Computed values

compound; space group; case; theory; remark; smallest-magnitude principal value of the ²⁹Si hyperfine tensor [MHz]; median-magnitude eigenvalue of A(²⁹Si) [MHz]; largest-magnitude principal component of A(²⁹Si) [MHz]
4H-carborundum; P63mc, #186; C–Mg defect pair (C_Si–Mg_Si), 4H polytype, charge +1, spin 3/2, on the hexagonal site of Si and the quasi-cubic site of Si, about Cs symmetry, nucleus: Si with 4 C at 1.85 to 1.88 Å, 1.85 Å from the atom with the most spin, mean of 2 alike; DFT-HSE06; the isotropic part lacks core polarization; 15.9; 17.5; 18.4